According to r2SCAN+rVV10, VTcSe4 in Cm has a ΔH_f of -0.67 eV atom⁻¹.
At the r2SCAN+rVV10 level, C15H16INO3 in P21 shows a ΔH_f of -0.18 eV atom⁻¹.
At the DFT (r2SCAN) level, AcBiPa2O8 in Pmmm shows a ΔH_f of -3.35 eV atom⁻¹.
According to r2SCAN+rVV10, Rb2Au2ThSe4 in C2/m has a ΔH_f of -1.20 eV atom⁻¹.